First-principles data

Bi14O20(SO4) (Cm) / DFT-HSE06 / formation energy per atom: -1.18 eV atom⁻¹